{"formula": "Sn3SiS8", "case": "atomically thin sheet", "xc": "PBE", "ionization energy [eV]": 6.62}
{"formula": "Mg4SnSi", "sg": "P4/mmm, No. 123", "xc": "PBE", "cell volume per atom [Å³/atom]": 23.8}
{"formula": "Cd4Hg2S3Se3", "sg": "P3m1, No. 156", "xc": "LAK", "calculated maximum gap around the Fermi energy [eV]": 0.677, "calculated energy gap between occupied and unoccupied states [eV]": 0.677}
{"formula": "Nb2VC3", "sg": "Immm", "xc": "PBEsol", "cell volume per atom [Å³/atom]": 10.3}
{"formula": "CdF2", "case": "(111) film, about 10 Å thick", "xc": "PBEsol", "ionization energy [eV]": 8.32}
{"formula": "rutile-type SiO2", "case": "(110) surface plane, slab thickness = 15.0 Å", "xc": "LDA", "electron affinity (EA) [eV]": 4.43, "observed": "SiO2 (phase not stated): electron affinity 0.9 eV"}
{"formula": "CuAu-I ordered InGaAs2", "sg": "P-4m2", "xc": "PBEsol", "unit cell dimension a [Å]": 4.145, "lattice constant c [Å]": 5.909, "density [g/cm3]": 5.468, "mean nearest-neighbour (NN) spacing [Å]": 2.513, "average distance between As and its 4 nearest neighbours [Å]": 2.547}
{"formula": "LiZn", "case": "(111) film, about 14 Å thick, with Cu for the outermost Li", "xc": "PBE", "calculated bandgap [eV]": 0.00}
{"formula": "SnSiO4", "sg": "I4_1/amd, No. 141", "case": "V(Sn)⁰ center, supercell size: 36 atoms", "xc": "HSEsol", "remark": "doubtful: the k-mesh, or the interpolation on it, may be too coarse", "calculated maximum gap around the Fermi energy [eV]": 2.330, "net spin magnetic moment per cell [Bohr magnetons]": 2.006, "largest on-site spin moment [Bohr magnetons]": 0.460}
{"formula": "InAlN2", "sg": "P3m1", "case": "(11-20) surface, 6.6 Å film", "xc": "PBEsol", "electron affinity (EA) [eV]": 4.44}
{"formula": "InAlS3", "sg": "R-3", "case": "(10-10) surface, 3.7 Å film", "xc": "PBE", "electron affinity (EA) [eV]": 4.41}
{"formula": "InLiO", "sg": "P4/mmm, No. 123", "case": "F(O) center, 1 of 8 replaced", "xc": "SevenNet-0 (machine-learned potential)", "substitution energy E_sub [eV]": -1.62}